Computed values

r²SCAN gives SrCo3B2 [P6/mmm] a mean imaginary part of the interband dielectric function from 800 to 2500 nm of 27. r²SCAN gives Hf3NiAu2Zn3 [No. 189] a mean imaginary part of the interband dielectric function from 800 to 2500 nm of 32.